Computed values

Task: estimate the GGA-PBEsol result for a (112̄0) slab of rhombohedral RhCsSe₂ [#160] (3.9 Å film).
Answer: E_vac − E_F 2.99 eV

Q: What does GGA-PBEsol give for a (110) slab of tetragonal NiRu₄Hf₅ [#123] (6.8 Å film)?
A: The E_vac − E_F is 4.40 eV.

Task: estimate the HSE result for the (10-10) surface of HfZr2Ru3 [P-3m1] (7.9 Å film).
Answer: E_vac − E_F 3.46 eV

Q: What does r²SCAN give for a (110) slab of tetragonal AgPdZr [#107] (9.8 Å film)?
A: The E_vac − E_F is 4.21 eV.

Task: estimate the GGA-PBEsol result for a (101̄0) slab of hexagonal NiCoGe [#189] (5.7 Å film).
Answer: E_vac − E_F 4.97 eV

Q: What does HSE give for the (10-10) surface of Ta2Co3Sn [P63/mmc] (4.3 Å film)?
A: The E_vac − E_F is 4.06 eV.

Q: What does r²SCAN give for a (010)-oriented film of AgPd₅ (about 12 Å thick, with Ni for the outermost Pd)?
A: The E_vac − E_F is 4.58 eV.

Q: What does WC give for a (100) slab of monoclinic In₃Ag₇ [#12] (14.6 Å film)?
A: The E_vac − E_F is 4.04 eV.

Task: estimate the HISS result for a (100) slab of tetragonal Bi₂Sc₄O [#139] (6.4 Å film).
Answer: E_vac − E_F 3.39 eV

Q: What does HSE give for a (112̄0) slab of rhombohedral InSc₂S [#160] (3.5 Å film)?
A: The E_vac − E_F is 3.30 eV.

Task: estimate the r²SCAN+D3(BJ)-ATM result for a (010) slab of orthorhombic AlCa₂Si [#38] (6.6 Å film).
Answer: E_vac − E_F 3.41 eV

Task: estimate the GGA-PBEsol result for the (001) surface of KRuO4 [I41/a] (12.6 Å film).
Answer: E_vac − E_F 4.94 eV